{"formula": "As1 Be1 Ge1 P1", "sg": "No. 9", "case": "(010) slab, slab: large", "xc": "the study of adsorption in HSE06+D4 (starting from r²SCAN's structures)", "CO adsorption energy (HSE06+D4) [eV]": -0.86}
{"formula": "Co1 Se2 Zn1", "sg": "No. 122", "case": "(110) slab, slab: large", "xc": "the study of adsorption in HSE06+D4 (starting from r²SCAN+rVV10's structures)", "CO adsorption energy (HSE06+D4) [eV]": -0.91}
{"formula": "Ni5OF8", "sg": "Immm", "case": "(100) surface", "xc": "the study of adsorption in HSE06+D4 (starting from r²SCAN's structures)", "CO adsorption energy (HSE06+D4) [eV]": -0.79}
{"formula": "In2 O6 Zn3", "sg": "No. 11", "case": "(001) slab, slab: large", "xc": "the study of adsorption in HSE06+D4 (starting from r²SCAN's structures)", "CO adsorption energy (HSE06+D4) [eV]": -0.22}